{"compound": "InGaZnO4 in the amorphous phase", "system": "O atom (bonded to 1 In, 2 Ga and 1 Zn; 3.88 Å from the defect) at interstitial H (charge +1; as a hydroxyl; nearest metals Ga at 2.5 Å, In at 2.7 Å, In at 2.8 Å, Ga at 3.1 Å and In at 3.1 Å)", "method": "HSE06 on r2SCAN geometries", "remark": "such values missed their lab check; a learned potential made the glass", "C_Q(¹⁷O) [MHz]": 4.16}
{"compound": "In-Ga-O in the amorphous phase (In:Ga at. ratio 2:1)", "system": "O atom (bonded to 4 In; 3.55 Å from the defect) at interstitial H (charge +1; as a hydroxyl; nearest metals In at 2.6 Å, In at 2.6 Å, In at 2.9 Å, In at 3.2 Å and Ga at 3.4 Å)", "method": "LAK on r2SCAN geometries", "remark": "such values missed their lab check; a learned potential made the glass", "C_Q(¹⁷O) [MHz]": -1.89}
{"compound": "amorphous In-Ga-Zn oxide (In:Ga:Zn = 1:3:2)", "system": "O atom (bonded to 2 Ga and 2 Zn at 1.89 to 2.04 Å), defect-free, quenched sample 7", "method": "LAK on r2SCAN geometries", "remark": "such values missed their lab check; a learned potential made the glass", "C_Q(¹⁷O) [MHz]": 2.36}
{"compound": "amorphous 2:1:1 indium-gallium-zinc oxide", "system": "O atom (bonded to 2 In and 1 Ga at 1.86 to 2.18 Å), pristine, quenched model 3", "method": "HSE06 on r2SCAN geometries", "remark": "such values missed their lab check; a learned potential made the glass", "C_Q(¹⁷O) [MHz]": -4.86}
{"compound": "amorphous In-Ga-Zn oxide (In:Ga:Zn = 5:1:6)", "system": "O atom (bonded to 1 In and 3 Zn; 2.65 Å from the defect) at an O vacancy holding one H (charge +1; as H on metal; the missing O was bonded to 2 In and 2 Zn; nearest metals Zn at 2.2 Å, In at 2.2 Å, Zn at 2.6 Å, Zn at 2.6 Å and In at 2.7 Å)", "method": "LAK on r2SCAN geometries", "remark": "such values missed their lab check; a learned potential made the glass", "C_Q(¹⁷O) [MHz]": -2.40}
{"compound": "amorphous In-Ga-Zn oxide (In:Ga:Zn = 2:2:1)", "system": "O atom (bonded to 3 In; 3.00 Å from the defect) (the higher in coupling of 2 such) at interstitial H (charge -1; as H on metal; nearest metals In at 1.8 Å, Ga at 2.7 Å, In at 2.9 Å, Ga at 3.3 Å and Ga at 3.7 Å)", "method": "r²SCAN", "remark": "such values missed their lab check; a learned potential made the glass; usually not the lowest form at this charge; includes a lasting rearrangement of the glass", "C_Q(¹⁷O) [MHz]": 5.76, "electric-field-gradient (EFG) asymmetry η": 0.79}
{"compound": "amorphous 4:1:1 indium-gallium-zinc oxide", "system": "O atom (bonded to 3 In and 1 Zn; 3.21 Å from the defect) at interstitial H (charge -1; as a hydroxyl; nearest metals In at 2.4 Å, In at 2.5 Å, In at 2.8 Å, In at 2.9 Å and In at 2.9 Å)", "method": "LAK on r2SCAN geometries", "remark": "such values missed their lab check; a learned potential made the glass; it may ionize in a larger cell; metals trap two of the electrons, and in HSE06 such forms are almost never as stable as charge +1; includes a lasting rearrangement of the glass", "C_Q(¹⁷O) [MHz]": 1.55}
{"compound": "amorphous 1:3:6 indium-gallium-zinc oxide", "system": "O atom (bonded to 1 In and 3 Zn at 1.89 to 2.22 Å), pristine, quenched model 3", "method": "LAK on r2SCAN geometries", "remark": "such values missed their lab check; a learned potential made the glass", "C_Q(¹⁷O) [MHz]": 1.86}
{"compound": "In-Ga-O in the amorphous phase (In:Ga at. ratio 1:1)", "system": "O atom (bonded to 3 In; to 4 In without the defect; 3.74 Å from the defect) at interstitial H (charge +1; as a hydroxyl; nearest metals In at 2.7 Å, In at 2.7 Å, In at 2.9 Å, Ga at 2.9 Å and In at 3.0 Å)", "method": "r²SCAN", "remark": "such values missed their lab check; a learned potential made the glass", "C_Q(¹⁷O) [MHz]": 2.43, "electric-field-gradient (EFG) asymmetry η": 0.29}